Calculated properties

At the HSE06+D3 level, MnCr<sub>2</sub>O<sub>8</sub> in P-3, trigonal (remark: the magnetic order is undecided) shows a magnetic moment of 0.3 μB/atom.

At the r2SCAN level, Gd<sub>5</sub>Pt<sub>3</sub> in P6<sub>3</sub>/mcm, hexagonal shows a magnetic moment of 4.8 μB/atom.